Calculated properties

Formula, Symmetry, System, Functional, Remark, Result
TiSi₂ (titanium disilicide), "I4₁/amd, No. 141", (116) surface plane, r2SCAN, "on (116), with the saddle 0.02 eV below the gas", barrier to splitting gaseous H2 in r2SCAN 0 eV
Pt₂Bi₃, "R3̄c, No. 167", -, r2SCAN, -, density 12.99 g/cm³; energy above competing phases 69 meV/atom; cohesive energy 3.85 eV/atom; states at Fermi level 0.43 per eV per atom